DFT results

When SrCu2N2 [P2/m] (-0.75% biaxial strain in the (010) plane) is calculated with PBEsol, the cell length a is 4.026 angstrom, the b is 3.322 angstrom, the cell length c is 5.350 angstrom, the volumetric mass density is 5.958 g cm⁻³, the nearest-neighbor distance averaged over all atoms is 2.026 angstrom and the shortest bond length from N to its first coordination sphere is 1.832 angstrom. When tetragonal NaAlTe$_{2}$ [I4/mcm] (at 1 GPa) is calculated with PBE+D3(BJ), the atomic volume is 26.5 Å³ per atom.